Calculated properties

Neutral V(Ga) (site 1 of 4) in rhombohedral As4 Ga4 In1 N1 (R3m) (40-atom cell, from the pure elements) was studied in LDA (remark: doubtful: it includes the strain energy of another functional's geometry), where its defect formation enthalpy ΔHf equals 3.04 eV.

Within rVV10, neutral Ga(In) (site 5 of 5) in trigonal Ga3 In5 Se6 Te2 (P3m1) (48-atom cell, from the pure elements) is found to have a defect formation enthalpy ΔHf of -0.08 eV.

Neutral Ti(i) in trigonal Cl6 Li1 Rb2 Ti1 (P-3m1) (30-atom cell, from the pure elements) was studied in r2SCAN+D3(BJ) (remark: doubtful: it includes the strain energy of another functional's geometry), where its defect formation enthalpy ΔHf equals 1.32 eV.

Neutral V(Po) in beta-Po (32-atom cell, from the pure elements) was studied in PBEsol, where its defect formation enthalpy ΔHf equals 0.60 eV.

Neutral V(S) (next to 3 W) in hexagonal S4 Ta1 W1 (P-6m2) (24-atom cell, from the pure elements) was studied in rev-vdW-DF2, where its defect formation enthalpy ΔHf equals 3.73 eV.

Within PET-OMat-S (machine-learned potential), neutral V(Ag) (site 1 of 2) in orthorhombic Ag3 Al2 Ga1 (Pmmn) (24-atom cell, from the pure elements) is found to have a defect formation enthalpy ΔHf of 0.61 eV.

Within PET-OMat-S (machine-learned potential), a neutral Ti-on-La antisite in BaLaTi2O5 (P4/mmm) (36-atom cell, from the pure elements) is found to have a defect formation enthalpy ΔHf of 3.04 eV.

Neutral B(i) in tetragonal Co2 Ga4 Mn1 (P4/mmm) (28-atom cell, from the pure elements) was studied in r²SCAN, where its defect formation enthalpy ΔHf equals 1.92 eV.

Neutral Cs(i) in trigonal Cs1 I1 O6 Ti1 (P312) (27-atom cell, from the pure elements) was studied in r2SCAN+D3(BJ), where its defect formation enthalpy ΔHf equals -1.41 eV.

Within PBEsol, neutral Pt(Si) in rhombohedral Ba2 Pt1 Si1 (R3m) (28-atom cell, from the pure elements) is found to have a defect formation enthalpy ΔHf of 0.24 eV.

Neutral Pd(Si) in triclinic Pd8 S1 Si2 (P-1) (33-atom cell, from the pure elements) was studied in PBEsol (remark: doubtful: it relaxed to a cell whose proportions differ from the given one's by over 8%), where its defect formation enthalpy ΔHf equals 3.16 eV.

Within MS0, neutral F(i) in orthorhombic Mo1 O3 (Pnna) (32-atom cell, O-rich) (remark: doubtful: it includes the strain energy of another functional's geometry) is found to have a defect formation enthalpy ΔHf of 1.07 eV.

Neutral V(Zn) in tetragonal Ag2 As1 S4 Zn1 (I-4) (32-atom cell, from the pure elements) was studied in r²SCAN, where its defect formation enthalpy ΔHf equals 1.12 eV.

Within LDA, neutral V(I) (site 2 of 3) in triclinic Cu1 I3 (P-1) (32-atom cell, Cu-rich) (remark: doubtful: it includes the strain energy of another functional's geometry) is found to have a defect formation enthalpy ΔHf of 0.61 eV.

Neutral C(i) in hexagonal C1 Si1 Ti2 (P6_3/mmc) (32-atom cell, from the pure elements) was studied in optB88-vdW (remark: doubtful: it includes the strain energy of another functional's geometry), where its defect formation enthalpy ΔHf equals 0.73 eV.

Within r2SCAN+SOC, a neutral Mg vacancy in MgAu6 (P4/mmm) (28-atom cell, Mg-rich) (remark: doubtful: it includes the strain energy of another functional's geometry) is found to have a defect formation enthalpy ΔHf of 1.93 eV.